First-principles data

With GGA-PBE, we obtain for RbO4I (space group F-43m) (remark: doubtful) a formation energy from the elements of -0.5 eV per atom.
Calculations on Ni2CuAg (space group F-43m) with r²SCAN yield a formation energy from the elements of 0.3 eV per atom.
Calculations on Ge2BiSc3Te8 (space group Pm) with PET-OMAD-S (machine-learned potential) yield a formation energy from the elements of -0.5 eV per atom.
With optB86b-vdW, we obtain for CrFeNiCu (space group P4mm) a formation energy from the elements of 0.1 eV per atom.
Measurements on TaN (phase not stated) find a formation enthalpy of -242.62 kJ/mol (298 K). With GGA-PBEsol, we obtain for TaN (space group P63mc) a formation energy from the elements of -0.9 eV per atom.
Calculations on Cs2Pd2PtS4 (space group Fmmm) with MACE-MPA-0 (machine-learned potential) yield a formation energy from the elements of -0.8 eV per atom.
Calculations on VMoN2 (space group P-6m2) with MACE-MPA-0 (machine-learned potential) yield a formation energy from the elements of -0.7 eV per atom.
With RPBE, we obtain for TaNbSe5 (space group Pm) (remark: doubtful: it includes the strain energy of another functional's geometry) a formation energy from the elements of -0.3 eV per atom.
Calculations on RbScTi2O6 (space group I-42m) with GGA-PBEsol yield a formation energy from the elements of -2.9 eV per atom.
Calculations on Pb3C2Ge (space group P3m1) with GGA-PBEsol yield a formation energy from the elements of 1.2 eV per atom.
With r²SCAN, we obtain for PbSi11 (space group P3m1) a formation energy from the elements of 0.1 eV per atom.
With PET-OMat-S (machine-learned potential), we obtain for bismuth antimonide (space group P4/mmm) (P4/mmm starting geometry) a formation energy from the elements of 0.1 eV per atom.